crystal; symmetry; system; theory; remark; highest optical phonon frequency at Γ [cm-1]
Ta3In; Pm-3n; at 6 GPa; hybrid DFT (HSE06); without LO-TO splitting; 226
Cs2KRbPt2C4; Cm; -3% biaxial strain in the (010) plane, other dimensions held; DFT (r2SCAN); without LO-TO splitting; 1951
GaGeO3; P-31m; uniaxial strain ∥ [11-20]: -1.2%; DFT (PBEsol); without LO-TO splitting; 771
ThSe2Cl2; C2/m; +3% biaxial strain in the (001) plane; r²SCAN+D3(BJ); without LO-TO splitting; 293
InGaTe2; P3m1; -1.2% isotropic strain within the (0001) plane; PET-OMat-S+D3(BJ) (machine-learned potential); without LO-TO splitting; 243
Fe2Ga2S5; P-3m1; +2.4% uniaxial strain along [11-20]; rVV10; "not the ground state; without LO-TO splitting"; 374
WSnSe3Te; P3m1; -; rVV10; without LO-TO splitting; 273
β-magnesium silver antimonide; -; +2.25% isotropic strain within the (100) plane; hybrid DFT (HSE06); without LO-TO splitting; 191